a learned potential (on structures that it relaxed and DFT didn't) predicts that beta-boric oxide (ion: O, by: vacancy, directions: 1) has a MLIP migration energy for vacancy-mediated O diffusion along the most favorable pathway of 2.55 eV.